Calculated properties

Task: estimate the r²SCAN+rVV10 result for FrOsCl6 [C2/c, No. 15].
Answer: mean Os spin moment together with the spin it induces in its surroundings 3 μB

Task: estimate the DFT-r2SCAN result for CoNi2Al4 [R-3m, No. 166].
Answer: closest Ni–Al contact distance 2.41 Å and closest Co–Al contact distance 2.47 Å

Q: What does DFT-r2SCAN give for Ir-193 Mossbauer data on TaNb5Ir2 [P-4m2, No. 115]?
A: The isomeric shift of iridium referred to Ir metal is 1.61 mm/s.

Task: estimate the r²SCAN+rVV10 result for K2PbZrTe4 [P2/m].
Answer: me* along b 0.22 m_e, [101]-direction electron mass 1.4 m_e and electron effective mass along a direction 5° from [10−1] 25 m_e

Task: estimate the DFT-r2SCAN result for BaPt2Sn2 [P4/nmm, No. 129].
Answer: EFG Vzz (Ba) 1.80 ×10²¹ V/m², quadrupole asymmetry parameter for barium 0.00, Ba NQCC (absolute value) 10.3 MHz and Ba NQR frequency ν_NQR (highest line) 5.13 MHz

Q: What does r²SCAN+rVV10 give for PtIBr3 [Cc, No. 9]?
A: The heat of formation is -0.26 eV atom⁻¹.

Task: estimate the r²SCAN shifted to the HSE06 gap result for LiCoSe2 [P-3m1, No. 164].
Answer: calculated absorption onset relative to the band gap 0.64 eV, direct absorption edge (α = 10 μm⁻¹) 1.86 eV, direct absorption coefficient at 589 nm 38 per μm and limiting efficiency of a 0.5-micrometre-thick solar cell based on the direct absorption spectrum 15.4 %

Q: What does r²SCAN+rVV10 give for C16H20O3 [P-1]?
A: The calculated band gap is 2.15 eV.

Q: What does r²SCAN+rVV10 give for NaSr2BiO [P4/mmm]?
A: The mean Bader effective charge QB of Na is 0.82 e, the mean Bader effective charge QB of Sr is 1.40 e, the mean Bader effective charge QB of Bi is -2.05 e and the mean Bader effective charge QB of O is -1.57 e.

Q: What does DFT-r2SCAN give for Nb3CoAl2C [Fd-3m]?
A: The on-site magnetic moment m_Co is 0.20 μB.

Task: estimate the DFT-r2SCAN result for Cs3CuHg2F9 [C2/m].
Answer: me* 1.60 m_e

Q: What does DFT-r2SCAN give for Ca6Al3Si8N18 [P1, No. 1]?
A: The saturation magnetic polarisation Js is 0.028 T.